DFT results

With HSE06 on r2SCAN+rVV10 geometries, we obtain for a Pca2_1 ZrO2 (101) slab in vacuum (6 cation layers) (polar axis along c, clean surfaces) (remark: this method missed its lab check; it may have no barrier to the lower form; only metastable; the k-mesh can miss a band edge) a bulk-based ionization potential (IP) of the positive polar face of 6.47 eV and an E_vac − E_VBM(bulk) at the negative polar surface of 8.06 eV.
Calculations on a free-standing HfO2 slab (parent phase: tetragonal P42/nmc, orientation: (101), cation layers: 5) (orientation given for a 3.6 × 3.6 × 5.2 Å bulk cell, each surface with 2 NH in place of 2 O per 45 Å²) with r2SCAN+rVV10 (remark: the same calculation in HSE06 missed its lab check; it may have no barrier to the lower form; sensitive to the arrangement of H; only metastable; the k-mesh can miss a band edge) yield an IE from the bulk valence band edge (two-face mean) of 6.70 eV.
With HSE06 on r2SCAN+rVV10 geometries, we obtain for a freestanding Hf0.5Zr0.5O2 membrane with (100) faces and 6 cation layers, derived from the centrosymmetric Pbcn polymorph (indices defined for lattice constants 4.9, 5.7, 5.2 Å, hafnium and zirconium occupying alternate planes, double-sided adsorption with 2 H2O per side in a 30 Å² cell) (remark: this method missed its lab check; sensitive to the arrangement of H; the k-mesh can miss a band edge) an IE from the bulk valence band edge (two-face mean) of 8.29 eV.